compound & space group & case & experiment & theory & result \\
\hline
SiO$_2$ (silicon(IV) oxide) & Ibam, no. 72 & iridium dopant on a silicon site (site 1 of 2), 16.7% Ir & undoped SiO2 (phase not stated): band gap 9.0 eV (300 K) & HSEsol & calculated widest gap near the Fermi level 2.048 eV; calculated gap between filled and empty levels 2.048 eV; net spin moment of the cell 1 μB; largest spin moment on one atom 0.473 μB \\
Hf$_6$AgSb$_2$(10$\bar{1}$0) surface & P$\bar{6}$2m, no. 189 & 13.3 Å film & - & HSE12s & calculated band gap 0.00 eV \\